wurtzite GaN (#186); PW91; calculated E_g 1.72 eV; vs experimental value: band gap 3.4 eV (2H)
ordered Mg0.5Zn0.5O (#156); HSE06@PBE; calculated E_g 3.59 eV; vs experimental value: Mg0.5Zn0.5O (alloy): band gap 4.5 eV (film, metastable solid solution)
Li3Al2 (#166); SCAN; calculated E_g 0.00 eV
SiO2 (#46), -1% biaxial strain in the (001) plane; WC; calculated E_g 6.56 eV; vs experimental value: unstrained SiO2 (phase not stated): band gap 9.2 eV
In2GaP3 (#119), -2% biaxial strain in the (001) plane; HSE06@PBE; calculated E_g 1.65 eV
Ba2CdHgSe4 (#31), on the lattice of Ba2CdHgS4; HSE06@PBE; calculated E_g 1.82 eV
Ge3C (#156); rSCAN; calculated E_g 0.00 eV
Pb2SbVO6 (#38), +0.75% biaxial strain in the (100) plane; DFT (LDA); calculated E_g 1.38 eV
InGaPAs (#156); DFT-r2SCAN (remark: doubtful: so small a gap may close between the k-points); calculated E_g 0.06 eV
Pt2BeAg (#225); DFT-PBE; calculated E_g 0.00 eV
Sc2Ge2Te5 (#164), -2.25% biaxial strain in the (0001) plane; DFT-HSE06; calculated E_g 0.72 eV
Zr3Ge3N8 (#146), on the lattice of Zr3Si3N8; HSE06@PBE; calculated E_g 3.41 eV
As2Te3, 2D sheet, +4.8% biaxial strain in its plane; PBE+D3(BJ); calculated E_g 0.29 eV
RbKLa2S4 (#12); DFT-r2SCAN; calculated E_g 3.03 eV
YBO3 (#221); TPSS; calculated E_g 2.96 eV
Ag2MnSn (#225); DFT (LDA); calculated E_g 0.00 eV
gamma-Ge3N4 (#227), -1.5% biaxial strain in the (001) plane; r2SCAN0; calculated E_g 4.36 eV
CsSrCl3 (Cmcm), -0.75% biaxial strain in the (100) plane; HSE06@PBE; calculated E_g 6.84 eV
Li6BiAsO8 (#3); HSE06@PBE; calculated E_g 3.64 eV
LiOsO3 (#167), +3% biaxial strain in the (0001) plane; RPBE; calculated E_g 0.00 eV
Au5Ni3Sn8 (#164); DFT-r2SCAN; calculated E_g 0.00 eV
GaScO3 (#146); DFT-PBEsol; calculated E_g 3.96 eV
AuAsO2 (#166), on the lattice of AuSbO2; DFT-PBEsol; calculated E_g 0.00 eV
OsSe2 (Pnnm); GW (G0W0 from PBEsol); calculated E_g 0.28 eV